Relaxed structures from a DFT study of Sb on Se's site in MgZn3Se4 (P-43m)

They can include metastable forms and reference structures, such as a clean host or a free molecule. Learned potentials proposed many of the starting structures, and made any amorphous part.

A periodic cell (Mg6SbSe23Zn18, charge -1), relaxed in r2SCAN:
48
Lattice="-5.7376 -5.7376 5.7376 -5.7376 5.7376 5.7376 -5.7376 0 -11.4751" pbc="T T T"
Se -7.231 1.495 -7.2
Mg -5.718 0.032 -5.79
Zn -8.586 -2.836 -5.745
Mg -11.464 -0.011 -5.731
Zn -8.607 2.86 -5.718
Sb -10.047 -4.305 -4.314
Se -7.148 -1.41 -4.277
Se -9.996 1.457 -4.265
Zn -5.752 -2.851 -2.86
Zn -11.478 -2.83 -2.859
Zn -8.596 -0.017 -2.863
Zn -2.874 -0.005 -2.904
Zn -5.713 2.837 -2.884
Zn -11.447 2.861 -2.877
Zn -14.358 0.028 -2.847
Se -4.253 -1.467 -1.469
Se -12.918 1.492 -1.491
Se -7.192 1.465 -1.465
Se -7.169 -4.262 -1.433
Se -10.014 -1.403 -1.414
Se -9.985 4.224 -1.429
Zn -8.594 -2.846 -0.022
Mg -11.511 0.035 0.035
Mg -5.731 -0.006 -0.014
Zn -8.613 2.826 0.021
Se -9.985 -4.268 1.435
Se -4.254 1.466 1.423
Se -12.911 -1.508 1.487
Se -7.201 -1.447 1.469
Se -10.016 1.465 1.508
Se -7.199 4.241 1.468
Zn -2.849 0.027 2.841
Zn -5.72 2.825 2.848
Zn -5.729 -2.837 2.881
Zn -14.333 -0.024 2.886
Zn -8.61 -0.009 2.88
Se -7.243 -4.251 4.217
Se -4.25 -1.413 4.23
Se -4.266 4.221 4.232
Se -10.015 -1.47 4.272
Se -7.204 1.458 4.271
Mg -5.837 5.643 5.627
Zn -8.583 -2.845 5.736
Zn -8.624 2.837 5.747
Mg -11.473 -0.007 5.756
Se -7.24 -1.415 7.215
Se -10.036 1.47 7.224
Se -7.233 4.225 7.202

A periodic cell (Mg6SbSe23Zn18, charge +1), relaxed in r2SCAN:
48
Lattice="-5.7376 -5.7376 5.7376 -5.7376 5.7376 5.7376 -5.7376 0 -11.4751" pbc="T T T"
Se -7.25 -1.476 -9.907
Se -7.413 1.434 -7.072
Zn -8.499 -2.721 -5.754
Mg -5.616 0.08 -5.847
Zn -8.74 2.907 -5.615
Se -6.99 -1.408 -4.341
Se -10.055 1.423 -4.204
Sb -9.861 -3.858 -3.84
Zn -12.127 -2.961 -2.971
Zn -8.471 -0.028 -2.999
Zn -2.873 -0.005 -2.898
Zn -5.73 2.834 -2.919
Zn -11.457 2.864 -2.808
Se -9.867 -1.835 -1.852
Se -4.227 -1.483 -1.491
Se -7.187 1.432 -1.513
Se -9.925 4.232 -1.465
Se -12.925 1.464 -1.423
Se -15.817 -1.374 -1.344
Mg -11.44 -0.156 -0.142
Zn -8.447 -2.946 -0.03
Mg -5.702 -0.004 -0.033
Mg -0.244 0.003 0.015
Zn -8.561 2.818 -0.006
Se -9.983 1.351 1.346
Se -9.942 -4.232 1.417
Se -12.927 -1.475 1.442
Se -7.202 -1.435 1.432
Se -4.315 1.502 1.492
Se -7.204 4.251 1.478
Zn -11.353 2.825 2.788
Zn -5.782 -2.832 2.865
Zn -8.606 -0.008 2.854
Zn -2.988 -0.007 2.889
Zn -5.771 2.897 2.929
Zn -14.186 -0.023 3
Se -10.039 -1.476 4.208
Se -7.267 -4.212 4.262
Se -4.322 -1.467 4.288
Se -12.724 1.447 4.307
Se -7.228 1.463 4.284
Zn -8.719 -2.854 5.704
Mg -11.387 -0.061 5.81
Mg -5.776 -0.005 5.762
Zn -8.61 2.864 5.756
Se -7.443 -1.335 7.175
Se -10.041 1.524 7.247
Zn -8.718 0.11 8.705

A periodic cell (Mg6SbSe23Zn18, charge +1, atomic moments summing to 1.1 μB), relaxed in r2SCAN:
48
Lattice="-5.7376 -5.7376 5.7376 -5.7376 5.7376 5.7376 -5.7376 0 -11.4751" pbc="T T T"
Se -7.242 -1.479 -9.963
Se -7.292 1.455 -7.141
Zn -8.417 -2.813 -5.885
Mg -5.723 0.028 -5.749
Zn -8.656 2.874 -5.7
Se -7.173 -1.45 -4.269
Se -10.009 1.452 -4.271
Sb -9.95 -4.175 -4.214
Zn -8.604 -0.001 -2.871
Zn -2.869 -0.008 -2.885
Zn -5.698 2.832 -2.861
Zn -11.43 2.875 -2.912
Zn -11.663 -2.841 -2.776
Se -7.186 -4.226 -1.472
Se -15.738 -1.462 -1.472
Se -10.008 -1.483 -1.489
Se -4.253 -1.457 -1.468
Se -12.867 1.45 -1.541
Se -7.206 1.471 -1.481
Se -9.999 4.268 -1.47
Zn -8.62 -2.852 0.012
Mg -11.439 0.011 -0.008
Mg -5.74 0.004 -0.011
Zn -8.579 2.854 0.016
Se -12.885 -1.51 1.438
Se -9.987 -4.276 1.457
Se -7.207 -1.46 1.457
Se -9.991 1.473 1.47
Se -4.28 1.47 1.466
Se -7.196 4.272 1.468
Zn -5.744 -2.857 2.846
Zn -8.596 -0.005 2.868
Zn -2.907 0.016 2.877
Zn -11.428 2.893 2.852
Zn -5.742 2.858 2.864
Zn -14.121 -0.179 3.007
Se -7.245 -4.216 4.247
Se -10.016 -1.457 4.257
Se -4.279 -1.487 4.278
Se -7.204 1.47 4.271
Mg -5.95 5.587 5.574
Zn -8.647 -2.845 5.746
Mg -11.468 -0.001 5.74
Mg -5.752 -0.009 5.746
Zn -8.611 2.861 5.728
Se -7.26 -1.442 7.211
Se -10.022 1.489 7.198
Zn -8.641 0.036 8.596

A periodic cell (Mg6SbSe23Zn18, charge +3), relaxed in r2SCAN with forces of up to 0.15 eV/Å left:
48
Lattice="-5.7376 -5.7376 5.7376 -5.7376 5.7376 5.7376 -5.7376 0 -11.4751" pbc="T T T"
Se -9.961 -1.505 -7.177
Se -7.219 1.482 -7.213
Zn -8.508 -3.046 -5.915
Mg -11.366 0.022 -5.726
Mg -5.846 -0.031 -5.678
Zn -8.557 2.874 -5.734
Se -7.279 -1.58 -4.28
Se -9.906 1.528 -4.3
Zn -11.354 3.01 -3.054
Zn -5.714 -2.818 -2.873
Zn -8.558 0.004 -2.927
Zn -14.223 0.17 -2.949
Zn -3.032 0.207 -2.877
Zn -5.53 2.721 -2.57
Zn -11.781 -2.5 -2.548
Se -12.714 1.568 -1.693
Se -9.954 -1.434 -1.47
Se -7.195 -4.185 -1.393
Se -4.244 -1.414 -1.45
Se -7.241 1.506 -1.433
Se -15.606 -1.113 -1.266
Se -10.058 4.194 -1.307
Mg -11.344 0.194 -0.085
Mg -5.756 0.001 0.015
Zn -8.598 -2.793 0.073
Zn -8.617 2.844 0.137
Sb -15.306 0.48 0.868
Se -13.097 -1.08 1.346
Se -10.127 -4.172 1.411
Se -1.463 -1.372 1.412
Se -7.207 -1.423 1.527
Se -4.261 1.48 1.494
Se -9.968 1.471 1.588
Se -7.239 4.368 1.586
Zn -6.024 2.565 2.608
Zn -5.749 -2.815 2.912
Zn -8.58 0.001 2.941
Zn -2.902 -0.03 2.881
Zn -14.142 -0.258 3.421
Se -7.231 -4.219 4.283
Se -9.99 -1.412 4.363
Se -7.212 1.528 4.394
Mg -6.7 4.833 4.719
Zn -8.604 -2.866 5.781
Mg -11.48 0.044 5.803
Zn -8.715 2.892 5.895
Se -7.204 -1.417 7.171
Se -10.063 1.499 7.272

A periodic cell (Mg6SbSe23Zn18, atomic moments summing to 0.5 μB), relaxed in r2SCAN:
48
Lattice="-5.7376 -5.7376 5.7376 -5.7376 5.7376 5.7376 -5.7376 0 -11.4751" pbc="T T T"
Se -7.216 -1.477 -9.976
Se -7.265 1.478 -7.164
Zn -8.563 -2.822 -5.856
Mg -5.717 0.022 -5.765
Mg -11.473 0.004 -5.731
Zn -8.625 2.87 -5.69
Se -7.178 -1.45 -4.29
Se -10.001 1.454 -4.26
Sb -9.943 -4.204 -4.208
Zn -5.734 -2.859 -2.87
Zn -11.629 -2.836 -2.853
Zn -8.592 -0.021 -2.871
Zn -2.865 -0.006 -2.89
Zn -5.709 2.825 -2.871
Zn -11.426 2.866 -2.871
Se -7.183 -4.264 -1.46
Se -15.73 -1.458 -1.458
Se -10.023 -1.469 -1.479
Se -4.256 -1.462 -1.469
Se -12.896 1.478 -1.508
Se -7.198 1.454 -1.469
Se -9.984 4.219 -1.415
Zn -8.6 -2.86 -0.02
Mg -11.478 0.006 0.009
Mg -5.727 0.004 -0.005
Zn -8.593 2.824 0.031
Se -9.981 -4.272 1.448
Se -4.27 1.493 1.449
Se -12.89 -1.516 1.475
Se -7.215 -1.446 1.453
Se -10.01 1.458 1.489
Se -7.191 4.26 1.474
Zn -5.737 -2.828 2.85
Zn -14.292 -0.107 2.91
Zn -8.607 -0.001 2.875
Zn -2.877 0.042 2.851
Zn -5.729 2.866 2.876
Se -7.234 -4.218 4.237
Se -4.277 -1.41 4.222
Se -10.021 -1.46 4.262
Se -7.202 1.473 4.273
Mg -5.89 5.655 5.62
Zn -8.624 -2.834 5.736
Mg -11.473 0.003 5.744
Zn -8.607 2.862 5.74
Se -7.273 -1.401 7.2
Se -10.031 1.492 7.206
Zn -8.632 0.057 8.616

A periodic cell (Mg6SbSe23Zn18, charge +2, atomic moments summing to 0.5 μB), relaxed in r2SCAN with forces of up to 0.12 eV/Å left:
48
Lattice="-5.7376 -5.7376 5.7376 -5.7376 5.7376 5.7376 -5.7376 0 -11.4751" pbc="T T T"
Se -7.217 -1.45 -9.975
Se -7.252 1.481 -7.177
Zn -8.545 -2.814 -5.935
Mg -11.408 0.033 -5.704
Mg -5.758 -0.024 -5.721
Zn -8.467 2.899 -5.566
Sb -9.859 -4.81 -4.823
Se -7.243 -1.508 -4.283
Se -9.942 1.505 -4.265
Zn -8.553 0.026 -2.884
Zn -2.981 0.117 -2.867
Zn -14.257 0.194 -2.852
Zn -11.348 2.946 -2.906
Zn -5.652 2.83 -2.776
Zn -11.792 -2.535 -2.547
Se -7.232 -4.264 -1.488
Se -9.953 -1.471 -1.491
Se -4.249 -1.467 -1.459
Se -12.756 1.543 -1.522
Se -7.185 1.473 -1.431
Se -9.967 4.262 -1.392
Se -15.499 -0.989 -0.993
Zn -8.588 -2.883 0.018
Mg -11.374 0.042 0.02
Mg -5.74 -0.033 0
Zn -8.594 2.855 0.037
Se -10.041 -4.25 1.436
Se -12.747 -1.48 1.543
Se -7.221 -1.458 1.486
Se -9.953 1.49 1.528
Se -4.268 1.489 1.465
Se -7.215 4.346 1.544
Zn -6.067 2.538 2.569
Zn -5.775 -2.84 2.886
Zn -14.271 -0.155 2.928
Zn -8.605 -0.011 2.899
Zn -2.899 0.03 2.86
Zn -11.485 2.859 2.861
Se -4.291 -1.413 4.221
Se -7.247 -4.226 4.294
Se -9.978 -1.446 4.316
Se -7.227 1.518 4.378
Mg -6.557 4.921 4.903
Mg -11.49 0.018 5.716
Zn -8.626 -2.83 5.768
Zn -8.726 2.877 5.881
Se -7.248 -1.392 7.221
Se -10.079 1.458 7.265

A periodic cell (Mg6SbSe23Zn18, charge +5), relaxed in r2SCAN with forces of up to 0.12 eV/Å left:
48
Lattice="-5.7376 -5.7376 5.7376 -5.7376 5.7376 5.7376 -5.7376 0 -11.4751" pbc="T T T"
Se -7.219 -1.464 -9.932
Sb -5.505 0.405 -9.32
Se -7.095 1.393 -7.446
Zn -8.259 -2.524 -6.045
Mg -11.496 0.068 -5.71
Mg -5.677 0.053 -5.686
Zn -8.839 3.195 -5.453
Se -7.14 -1.434 -4.26
Se -9.916 1.438 -4.294
Zn -8.508 0.056 -2.86
Zn -2.851 0.255 -2.908
Zn -11.452 2.651 -2.926
Zn -11.798 -2.263 -2.545
Se -10.081 4.536 -1.838
Se -9.872 -1.446 -1.496
Se -4.169 -1.36 -1.509
Se -7.158 1.571 -1.486
Se -7.066 -4.17 -1.436
Se -15.744 -1.341 -1.381
Se -12.886 1.442 -1.433
Zn -8.534 -2.841 0.044
Mg -5.765 -0.017 -0.039
Mg -11.27 0.086 -0.014
Zn -8.159 2.642 0.392
Se -9.979 -4.188 1.428
Se -12.735 -1.484 1.372
Se -4.253 1.462 1.369
Se -7.175 -1.443 1.493
Se -9.914 1.528 1.516
Se -7.08 4.386 1.612
Zn -11.362 2.938 2.838
Zn -5.458 2.885 2.815
Zn -5.805 -2.874 2.895
Zn -11.323 -2.826 2.925
Zn -8.545 0.011 2.882
Zn -3.174 -0.039 2.853
Zn -13.679 -0.266 3.141
Se -7.103 1.598 4.238
Se -4.349 -1.487 4.34
Se -9.919 -1.415 4.303
Se -7.087 -4.315 4.39
Mg -6.835 4.62 4.672
Zn -8.92 2.578 5.465
Zn -8.57 -2.904 5.684
Mg -11.366 0.04 5.786
Se -7.299 -1.372 7.169
Se -9.989 1.555 7.28
Zn -8.628 0.078 8.621

A periodic cell (Mg6SbSe23Zn18, charge +4, atomic moments summing to 0.5 μB), relaxed in r2SCAN with forces of up to 0.12 eV/Å left:
48
Lattice="-5.7376 -5.7376 5.7376 -5.7376 5.7376 5.7376 -5.7376 0 -11.4751" pbc="T T T"
Se -7.095 -1.33 -10.08
Se -7.2 1.459 -7.189
Zn -8.372 -2.693 -6.035
Zn -8.628 2.777 -5.759
Mg -11.389 0.054 -5.729
Mg -5.827 -0.012 -5.616
Se -12.89 -1.445 -4.308
Se -7.27 -1.562 -4.199
Se -9.946 1.496 -4.247
Zn -14.212 0.117 -2.997
Zn -11.38 2.982 -2.995
Zn -8.598 0.005 -2.861
Zn -2.99 0.236 -2.873
Zn -11.775 -2.501 -2.507
Zn -5.48 2.672 -2.482
Se -12.796 1.541 -1.613
Se -15.667 -1.305 -1.453
Se -9.983 -1.42 -1.402
Se -4.207 -1.397 -1.438
Se -7.254 1.512 -1.413
Se -7.149 -4.159 -1.316
Se -10.066 4.261 -1.332
Mg -5.762 -0.008 0.021
Mg -11.406 0.161 0
Zn -8.6 -2.766 0.114
Zn -8.648 2.866 0.119
Sb -15.508 0.366 0.556
Se -13.351 -1.019 1.299
Se -4.228 1.474 1.446
Se -10.106 -4.157 1.454
Se -7.2 -1.412 1.559
Se -9.98 1.478 1.582
Se -7.239 4.354 1.575
Zn -5.97 2.557 2.568
Zn -2.851 0.01 2.828
Zn -5.77 -2.837 2.921
Zn -8.572 0.041 2.941
Zn -11.412 2.892 2.915
Zn -14.034 -0.241 3.495
Se -4.252 -1.422 4.238
Se -7.138 -4.288 4.335
Se -9.948 -1.405 4.37
Se -7.202 1.585 4.383
Mg -6.833 4.626 4.547
Zn -8.552 -2.879 5.755
Mg -11.43 0.033 5.841
Zn -8.705 2.928 5.936
Se -10.028 1.518 7.295

A periodic cell (Mg6SbSe23Zn18, charge +4, atomic moments summing to 0.5 μB), relaxed in r2SCAN with forces of up to 0.27 eV/Å left:
48
Lattice="-5.7376 -5.7376 5.7376 -5.7376 5.7376 5.7376 -5.7376 0 -11.4751" pbc="T T T"
Zn -8.601 0.074 -8.593
Se -7.216 1.481 -7.171
Zn -8.261 -2.483 -6.042
Mg -11.407 0.016 -5.672
Mg -5.725 0.038 -5.668
Zn -8.554 2.847 -5.625
Se -12.725 4.413 -4.287
Se -7.198 -1.443 -4.201
Se -9.959 1.479 -4.235
Zn -2.989 0.261 -2.946
Zn -14.337 0.09 -2.839
Zn -8.573 0.07 -2.818
Zn -11.357 2.834 -2.828
Zn -11.799 -2.482 -2.522
Se -7.224 -4.253 -1.498
Se -9.961 -1.434 -1.466
Se -4.197 -1.427 -1.501
Se -12.896 1.493 -1.46
Se -7.172 1.509 -1.416
Se -10.016 4.257 -1.368
Se -15.755 -1.298 -1.228
Zn -8.57 -2.841 -0.006
Mg -5.741 -0.038 -0.006
Mg -11.382 0.06 0.047
Zn -8.584 2.856 0.052
Sb -16.394 0.258 0.832
Se -10.059 -4.129 1.429
Se -4.189 1.442 1.392
Se -12.864 -1.456 1.462
Se -7.195 -1.468 1.491
Se -9.937 1.491 1.523
Se -7.204 4.355 1.558
Zn -5.9 2.566 2.504
Zn -11.449 2.83 2.84
Zn -5.786 -2.861 2.886
Zn -8.608 -0.031 2.866
Zn -11.46 -2.822 2.952
Zn -14.147 -0.276 3.081
Se -4.271 -1.427 4.224
Se -7.151 -4.326 4.328
Se -9.971 -1.436 4.306
Se -7.15 1.517 4.303
Mg -6.982 4.492 4.412
Zn -8.864 2.645 5.625
Zn -8.578 -2.843 5.697
Mg -11.47 0.026 5.721
Se -7.264 -1.405 7.215
Se -10.047 1.476 7.274

A periodic cell (Mg6SbSe23Zn18, charge +3), relaxed in r2SCAN with forces of up to 0.14 eV/Å left:
48
Lattice="-5.7376 -5.7376 5.7376 -5.7376 5.7376 5.7376 -5.7376 0 -11.4751" pbc="T T T"
Se -7.026 -1.123 -9.84
Zn -8.729 0.18 -8.48
Se -7.434 1.554 -6.988
Zn -8.309 -2.508 -6.05
Mg -5.835 0.154 -5.65
Mg -11.494 0.019 -5.635
Zn -8.754 2.997 -5.587
Se -12.919 -1.511 -4.213
Se -7.211 -1.45 -4.225
Se -10.047 1.517 -4.186
Sb -10.618 -5.257 -3.853
Zn -14.283 -0.01 -2.877
Zn -2.842 0.188 -2.941
Zn -11.642 -3.053 -2.77
Zn -8.674 0.001 -2.833
Zn -11.462 2.862 -2.826
Se -10.101 4.662 -1.662
Se -10.032 -1.567 -1.554
Se -15.74 -1.409 -1.471
Se -4.183 -1.384 -1.531
Se -7.195 1.5 -1.505
Se -7.079 -4.162 -1.422
Se -12.914 1.486 -1.445
Mg -11.372 -0.012 -0.062
Zn -8.612 -2.799 -0.013
Mg -5.742 -0.009 -0.039
Zn -8.261 2.671 0.279
Se -9.977 -4.202 1.44
Se -12.79 -1.511 1.431
Se -7.189 -1.446 1.45
Se -9.965 1.487 1.447
Se -4.241 1.46 1.371
Se -7.115 4.355 1.535
Zn -5.738 -2.841 2.833
Zn -11.393 2.903 2.813
Zn -5.536 2.863 2.788
Zn -11.358 -2.856 2.912
Zn -8.555 0.015 2.859
Zn -13.722 -0.252 3.146
Se -7.096 1.527 4.242
Se -7.146 -4.21 4.293
Se -9.948 -1.407 4.286
Se -4.332 -1.42 4.274
Mg -6.624 4.885 4.86
Zn -8.86 2.596 5.437
Zn -8.574 -2.815 5.743
Mg -11.37 0.058 5.783
Se -9.915 1.534 7.26

A periodic cell (Mg6SbSe23Zn18, charge +2, atomic moments summing to 0.5 μB), relaxed in r2SCAN with forces of up to 0.10 eV/Å left:
48
Lattice="-5.7376 -5.7376 5.7376 -5.7376 5.7376 5.7376 -5.7376 0 -11.4751" pbc="T T T"
Se -6.671 -0.984 -9.724
Zn -8.578 0.18 -8.53
Se -7.24 1.518 -7.025
Zn -8.309 -2.555 -6.111
Mg -11.41 0.021 -5.708
Mg -5.724 -0.019 -5.664
Zn -8.574 2.941 -5.589
Se -7.26 -1.514 -4.254
Se -9.98 1.499 -4.236
Sb -10.497 -4.791 -3.997
Zn -2.851 0.04 -2.99
Zn -11.679 -2.784 -2.785
Zn -8.617 0.012 -2.837
Zn -5.674 2.832 -2.833
Zn -11.258 2.873 -2.727
Se -4.255 -1.437 -1.572
Se -7.209 -4.263 -1.491
Se -15.604 -1.503 -1.529
Se -10.034 -1.484 -1.515
Se -7.159 1.434 -1.47
Se -12.895 1.473 -1.532
Se -9.89 4.198 -1.237
Zn -8.627 -2.87 -0.054
Mg -11.436 0.003 0.01
Mg -5.707 -0.034 -0.02
Zn -8.462 2.767 0.121
Se -9.991 -4.245 1.439
Se -7.213 -1.473 1.402
Se -4.183 1.437 1.385
Se -12.833 -1.478 1.519
Se -9.956 1.426 1.495
Se -7.105 4.264 1.516
Zn -5.731 -2.832 2.749
Zn -11.471 2.807 2.809
Zn -5.58 2.833 2.785
Zn -8.568 -0.056 2.854
Zn -14.232 -0.202 2.999
Se -7.224 -4.179 4.155
Se -4.268 -1.418 4.166
Se -7.084 1.454 4.205
Se -9.979 -1.453 4.272
Mg -6.177 5.277 5.071
Zn -8.87 2.555 5.307
Zn -8.585 -2.827 5.709
Mg -11.478 0.003 5.712
Se -7.212 -1.419 7.156
Se -9.963 1.515 7.152
Zn -8.577 0.038 8.522

A periodic cell (Mg6SbSe23Zn18, atomic moments summing to 0.5 μB), relaxed in r2SCAN with forces of up to 0.18 eV/Å left:
48
Lattice="-5.7376 -5.7376 5.7376 -5.7376 5.7376 5.7376 -5.7376 0 -11.4751" pbc="T T T"
Se -7.298 1.458 -7.157
Se -10.015 4.277 -7.191
Zn -8.561 -2.827 -5.864
Mg -5.728 0.003 -5.768
Zn -8.643 2.881 -5.679
Se -7.19 -1.46 -4.288
Se -10.017 1.445 -4.262
Sb -9.923 -4.23 -4.207
Zn -11.697 -2.88 -2.875
Zn -8.621 -0.043 -2.868
Zn -2.882 -0.017 -2.9
Zn -5.726 2.793 -2.882
Zn -11.438 2.867 -2.875
Se -10.035 -1.517 -1.509
Se -4.262 -1.477 -1.475
Se -7.216 1.437 -1.475
Se -12.89 1.463 -1.51
Se -7.168 -4.273 -1.44
Se -9.986 4.21 -1.416
Mg -0.182 -0.078 -0.116
Zn -8.612 -2.868 -0.031
Mg -11.47 -0.037 -0.015
Mg -5.745 -0.017 -0.013
Zn -8.606 2.804 0.031
Se -9.989 -4.287 1.435
Se -4.295 1.483 1.441
Se -12.896 -1.529 1.477
Se -7.227 -1.464 1.452
Se -1.496 -1.485 1.497
Se -10.024 1.435 1.479
Se -7.204 4.243 1.474
Zn -5.761 -2.851 2.844
Zn -2.909 0.024 2.84
Zn -14.272 -0.109 2.942
Zn -8.614 -0.012 2.869
Zn -11.478 2.863 2.857
Zn -5.743 2.855 2.879
Se -7.265 -4.228 4.226
Se -10.04 -1.476 4.242
Se -4.292 -1.433 4.215
Se -7.215 1.458 4.273
Zn -8.66 -2.838 5.715
Mg -5.745 -0.015 5.743
Zn -8.616 2.852 5.736
Mg -11.467 -0.021 5.758
Se -7.299 -1.418 7.189
Se -10.03 1.478 7.215
Zn -8.636 0.041 8.628

A periodic cell (Mg6SbSe23Zn18, charge +3), relaxed in r2SCAN with forces of up to 0.19 eV/Å left:
48
Lattice="-5.7376 -5.7376 5.7376 -5.7376 5.7376 5.7376 -5.7376 0 -11.4751" pbc="T T T"
Se -6.783 -1.129 -9.951
Zn -8.536 0.072 -8.604
Se -7.228 1.508 -7.14
Zn -8.308 -2.522 -6.058
Mg -5.725 -0.006 -5.706
Mg -11.382 -0.011 -5.65
Zn -8.515 2.922 -5.584
Sb -10.467 -5.171 -4.739
Se -7.224 -1.463 -4.23
Se -9.955 1.507 -4.244
Zn -2.994 0.212 -2.968
Zn -14.349 0.113 -2.826
Zn -8.581 0.07 -2.842
Zn -11.297 2.911 -2.798
Zn -5.698 2.867 -2.785
Zn -11.793 -2.506 -2.549
Se -7.29 -4.316 -1.556
Se -9.966 -1.437 -1.487
Se -4.236 -1.448 -1.522
Se -12.863 1.52 -1.494
Se -7.153 1.459 -1.412
Se -9.929 4.227 -1.303
Se -15.67 -1.117 -1.066
Zn -8.583 -2.896 -0.053
Mg -5.73 -0.067 0.011
Mg -11.403 0.033 0.039
Zn -8.557 2.797 0.076
Se -10.073 -4.176 1.403
Se -4.197 1.428 1.421
Se -12.795 -1.475 1.521
Se -7.218 -1.499 1.461
Se -9.948 1.453 1.537
Se -7.194 4.314 1.588
Zn -5.929 2.532 2.53
Zn -14.419 -0.195 2.796
Zn -11.512 2.784 2.838
Zn -5.816 -2.891 2.871
Zn -8.621 -0.085 2.862
Se -4.276 -1.426 4.176
Se -7.248 -4.312 4.26
Se -9.986 -1.455 4.324
Se -7.145 1.484 4.328
Mg -6.841 4.626 4.597
Zn -8.981 2.541 5.481
Zn -8.593 -2.864 5.709
Mg -11.554 -0.006 5.69
Se -7.284 -1.401 7.22
Se -10.082 1.449 7.237

A periodic cell (Mg6SbSe23Zn18, charge +2, atomic moments summing to 0.5 μB), relaxed in r2SCAN with forces of up to 0.12 eV/Å left:
48
Lattice="-5.7376 -5.7376 5.7376 -5.7376 5.7376 5.7376 -5.7376 0 -11.4751" pbc="T T T"
Se -7.272 1.461 -7.2
Zn -8.586 -2.862 -5.948
Mg -11.416 0.016 -5.724
Mg -5.784 -0.044 -5.737
Zn -8.495 2.89 -5.6
Sb -9.918 -4.839 -4.843
Se -7.272 -1.529 -4.304
Se -9.957 1.491 -4.285
Zn -8.567 0.021 -2.906
Zn -14.269 0.148 -2.856
Zn -3.004 0.142 -2.867
Zn -11.374 2.937 -2.943
Zn -5.673 2.828 -2.805
Zn -11.802 -2.56 -2.565
Se -7.243 -4.283 -1.502
Se -9.967 -1.481 -1.512
Se -4.252 -1.489 -1.476
Se -12.777 1.531 -1.548
Se -7.198 1.468 -1.446
Se -9.988 4.247 -1.41
Se -15.541 -1.012 -1.012
Zn -8.601 -2.89 -0.004
Mg -5.762 -0.062 -0.029
Mg -11.395 0.031 -0.006
Zn -8.62 2.841 0.024
Se -10.059 -4.26 1.413
Se -1.465 -1.447 1.438
Se -4.267 1.447 1.424
Se -12.774 -1.486 1.516
Se -7.238 -1.475 1.477
Se -9.973 1.474 1.514
Se -7.221 4.332 1.556
Zn -6.056 2.494 2.521
Zn -2.894 -0.007 2.825
Zn -11.506 2.853 2.838
Zn -5.787 -2.86 2.874
Zn -14.296 -0.161 2.907
Zn -8.624 -0.021 2.888
Se -4.296 -1.428 4.198
Se -7.214 -4.281 4.294
Se -9.981 -1.474 4.305
Se -7.224 1.525 4.357
Mg -6.644 4.744 4.726
Zn -8.61 -2.875 5.733
Mg -11.498 -0.006 5.705
Zn -8.747 2.86 5.899
Se -7.257 -1.419 7.196
Se -10.087 1.43 7.26

A periodic cell (Mg6SbSe23Zn18, charge +2, atomic moments summing to 0.5 μB), relaxed in r2SCAN with forces of up to 0.15 eV/Å left:
48
Lattice="-5.7376 -5.7376 5.7376 -5.7376 5.7376 5.7376 -5.7376 0 -11.4751" pbc="T T T"
Se -6.734 -1.018 -9.802
Zn -8.589 0.137 -8.53
Se -7.282 1.521 -7.047
Zn -8.327 -2.566 -6.084
Mg -11.464 0.014 -5.682
Mg -5.75 0 -5.691
Zn -8.646 2.935 -5.621
Sb -10.576 -4.823 -4.169
Se -7.254 -1.495 -4.244
Se -10.011 1.487 -4.233
Zn -2.87 0.146 -3
Zn -11.695 -2.847 -2.843
Zn -8.642 0.02 -2.834
Zn -11.308 2.882 -2.757
Zn -5.721 2.864 -2.832
Se -7.249 -4.274 -1.516
Se -10.061 -1.508 -1.547
Se -4.228 -1.423 -1.536
Se -7.188 1.448 -1.453
Se -12.923 1.472 -1.535
Se -15.731 -1.438 -1.447
Se -9.929 4.218 -1.275
Zn -8.644 -2.861 -0.068
Mg -11.459 -0.018 -0.018
Mg -5.753 -0.042 0.001
Zn -8.527 2.789 0.109
Se -10.035 -4.216 1.432
Se -7.24 -1.489 1.441
Se -4.212 1.415 1.398
Se -12.879 -1.484 1.49
Se -9.992 1.425 1.488
Se -7.157 4.262 1.554
Zn -5.783 -2.863 2.82
Zn -11.483 2.805 2.821
Zn -5.532 2.85 2.774
Zn -14.316 -0.173 2.914
Zn -8.6 -0.033 2.857
Se -4.303 -1.426 4.197
Se -7.12 1.519 4.246
Se -7.186 -4.268 4.261
Se -9.996 -1.453 4.281
Mg -6.69 4.779 4.827
Zn -8.966 2.505 5.387
Zn -8.605 -2.862 5.705
Mg -11.544 -0.024 5.703
Se -7.283 -1.42 7.18
Se -10.059 1.468 7.191
Zn -8.65 0.018 8.572
